DFT results

Q: What does r²SCAN give for Ba1 Eu2 O5 Pd1 (space group P4/mbm) (absolute temperature 300 K)?
A: The median mean free path of heat-carrying phonons is 7.1 nm, the median group speed of heat-conducting phonon modes is 2.3 km/s and the median τ of heat-carrying phonons is 3.4 ps.